Simulation summary

YAlF6 in Fm-3m, -3% biaxial strain in the (001) plane
functional: BLYP
cell volume per atom: 15.5 Å3/atom

CoPt2Ni in P4/mmm
functional: r2SCAN
cell volume per atom: 13.3 Å3/atom